SevenNet-l3i5+D3(BJ) (machine-learned potential) predicts that Hg4Cd3S4Se3 in R3m has a formation energy from the elements of -0.37 eV per atom. PBE predicts that ordered Hf0.25Zr0.75N in Pm-3m has a formation energy from the elements of -1.74 eV per atom. PBE gives Hf5SiN8 in R-3m a formation energy from the elements of -1.36 eV per atom. r2SCAN+rVV10 predicts that Ba2ZrSnO6 in P4/mmm (remark: doubtful: it includes the strain energy of another functional's geometry) has a formation energy from the elements of -3.19 eV per atom. PBE predicts that beta-tritin tetranitride (remark: doubtful: it includes the strain energy of another functional's geometry) has a formation energy from the elements of 0.32 eV per atom. MACE-MPA-0 (machine-learned potential) predicts that CuRh3WTa in R3m has a formation energy from the elements of 0.03 eV per atom. PBE+D3(BJ) predicts that AuCu3Cl4 in I4/mmm (remark: doubtful: it includes the strain energy of another functional's geometry) has a formation energy from the elements of -0.13 eV per atom. rVV10 predicts that Ge2SbGaTe5 in P3m1 has a formation energy from the elements of -0.11 eV per atom. PBEsol predicts that Ti2HfPb3O9 in Pmm2 has a formation energy from the elements of -2.47 eV per atom. PBE gives InCu2Sb in Pmma a formation energy from the elements of 0.01 eV per atom. PBE gives WLaSrNaO6 in F-43m a formation energy from the elements of -2.58 eV per atom. SevenNet-0 (machine-learned potential) gives AlCd3Pt3As in Pmm2 a formation energy from the elements of -0.34 eV per atom. PBEsol gives Ta5P6 in P63/mcm a formation energy from the elements of -0.61 eV per atom. PBEsol gives Al2Cu3S6 in R3 a formation energy from the elements of -0.57 eV per atom. MACE-MPA-0 (machine-learned potential) gives PdIrSi2 in Pmn21 a formation energy from the elements of -0.63 eV per atom. PBEsol predicts that Mg2PBr in P-6m2 has a formation energy from the elements of -0.77 eV per atom.